First-principles data

## Pd2Si (P-62m), Fe2P-type structure, in tension along [0001], other stresses relaxed
GGA-PBEsol results
remark: past the first instability in r2SCAN
true stress σ at a tensile strain of 12.5%: 10.6 GPa
true stress σ at a tensile strain of 15%: 13.0 GPa
true stress σ at a tensile strain of 17.5%: 15.4 GPa
true stress σ at a tensile strain of 20%: 17.7 GPa
true stress σ at a tensile strain of 22.5%: 19.8 GPa
true stress σ at a tensile strain of 25%: 21.5 GPa

## tetragonal Pt₂Si (I4/mmm, No. 139), tensile axis ∥ [001], all other σ_ij = 0
RPBE results
true stress σ at a tensile strain of 15%: 19.1 GPa

## Ge (Fd-3m, No. 227), ordered substitutional alloy with Si occupying 1/16 of the Ge sites, charge-neutral Ge₁₅Si cell with R3m symmetry, under [111] uniaxial tensile stress, remaining stresses zero
GGA-PBEsol results
true stress σ at a tensile strain of 1%: 1.36 GPa
true stress σ at a tensile strain of 2.5%: 3.31 GPa
true stress σ at a tensile strain of 5%: 6.18 GPa
true stress σ at a tensile strain of 7.5%: 8.73 GPa
true stress σ at a tensile strain of 10%: 11.0 GPa
true stress σ at a tensile strain of 12.5%: 12.7 GPa

## hexagonal TiSi₂ (P6₂22, No. 180), C40 crystal, stretched in the [0001] direction, cell otherwise free to relax
RPBE results
remark: past the first instability in r2SCAN
true stress σ at a tensile strain of 12.5%: 28.5 GPa
true stress σ at a tensile strain of 15%: 30.6 GPa
true stress σ at a tensile strain of 17.5%: 31.7 GPa
true stress σ at a tensile strain of 20%: 31.9 GPa
true stress σ at a tensile strain of 22.5%: 31.4 GPa
true stress σ at a tensile strain of 25%: 30.0 GPa

## RuSi (Pm-3m), under a constant hydrostatic tension of 2 GPa, in tension along [100], other stresses relaxed, stress and strain counted from the hydrostatic state
GGA-PBEsol results
true stress σ at a tensile strain of 1%: 4.44 GPa
true stress σ at a tensile strain of 2.5%: 10.6 GPa
true stress σ at a tensile strain of 5%: 19.6 GPa
true stress σ at a tensile strain of 7.5%: 25.6 GPa

## rhombohedral GeTe (R3m, No. 160), polar rhombohedral, pulled along [10-1-1], all other stress components relaxed to zero
GGA-PBEsol results
true stress σ at a tensile strain of 1%: 0.68 GPa
true stress σ at a tensile strain of 2.5%: 1.54 GPa
true stress σ at a tensile strain of 5%: 2.56 GPa
true stress σ at a tensile strain of 7.5%: 3.15 GPa
true stress σ at a tensile strain of 10%: 3.42 GPa
true stress σ at a tensile strain of 12.5%: 3.44 GPa

## Si (Fd-3m, No. 227), ordered substitutional alloy with N occupying 1/16 of the Si sites, charge-neutral Si₁₅N cell with R3m symmetry, under [111] uniaxial tensile stress, remaining stresses zero
r²SCAN results
remark: run without spin, though a magnetic state lies lower at the highest stress; the cell distorts with no load, and only one orientation of that was followed
true stress σ at a tensile strain of 1%: 1.53 GPa
true stress σ at a tensile strain of 2.5%: 3.75 GPa
true stress σ at a tensile strain of 5%: 7.28 GPa
true stress σ at a tensile strain of 7.5%: 10.5 GPa
true stress σ at a tensile strain of 10%: 13.3 GPa
true stress σ at a tensile strain of 12.5%: 15.6 GPa

## hexagonal WSe₂ (P6₃/mmc, No. 194), 2H polytype, [0001] uniaxial tension, all other stress components zero
rev-vdW-DF2 results
true stress σ at a tensile strain of 1%: 0.36 GPa
true stress σ at a tensile strain of 2.5%: 0.78 GPa
true stress σ at a tensile strain of 5%: 1.22 GPa
true stress σ at a tensile strain of 7.5%: 1.46 GPa
true stress σ at a tensile strain of 10%: 1.49 GPa
true stress σ at a tensile strain of 11.4%: 1.50 GPa

## tetragonal Mo₅Si₃ (I4/mcm, No. 140), W₅Si₃ structure, under uniaxial tensile stress along [001]
r²SCAN results
remark: past the first instability in r2SCAN
true stress σ at a tensile strain of 40%: 29.5 GPa
true stress σ at a tensile strain of 42.5%: 29.3 GPa
true stress σ at a tensile strain of 45%: 28.8 GPa

## TiN (Fm-3m, No. 225), ordered substitutional alloy with O occupying 1/8 of the N sites, neutral Ti8N7O cell of symmetry Fm-3m, in tension along [100], other stresses relaxed
r²SCAN results
true stress σ at a tensile strain of 1%: 4.97 GPa
true stress σ at a tensile strain of 2.5%: 11.3 GPa
true stress σ at a tensile strain of 5%: 19.1 GPa
true stress σ at a tensile strain of 7.5%: 24.7 GPa
true stress σ at a tensile strain of 10%: 28.3 GPa
true stress σ at a tensile strain of 11.2%: 29.3 GPa

## TaAl3 (I4/mmm), D022 structure, under a constant hydrostatic pressure of 8 GPa, in tension along [100], other stresses relaxed, stress and strain counted from the hydrostatic state
r²SCAN results
remark: past the first instability in r2SCAN
true stress σ at a tensile strain of 13.8%: 26.6 GPa
true stress σ at a tensile strain of 14.5%: 27.0 GPa
true stress σ at a tensile strain of 15%: 26.7 GPa
true stress σ at a tensile strain of 15.3%: 26.4 GPa
true stress σ at a tensile strain of 15.6%: 25.9 GPa
true stress σ at a tensile strain of 16.2%: -1.95 GPa

## tetragonal TiAl (P4/mmm, No. 123), L1₀, uniaxial strain perpendicular to (001), in-plane lattice clamped
GGA-PBEsol results
remark: past the first instability in r2SCAN
true stress σ at a tensile strain of 6%: 9.54 GPa
true stress σ at a tensile strain of 9%: 13.4 GPa
true stress σ at a tensile strain of 12%: 16.7 GPa
true stress σ at a tensile strain of 15%: 19.5 GPa
true stress σ at a tensile strain of 18%: 21.9 GPa
true stress σ at a tensile strain of 21%: 24.0 GPa